{"compound": "ZrGeSi4N8", "space_group": "F-43m", "method": "revPBE", "remark": "doubtful: it includes the strain energy of another functional's geometry", "energy relative to the composition-weighted average of GeSi2N4 and ZrSi2N4 in their Fd-3m forms [meV per atom]": 16.74}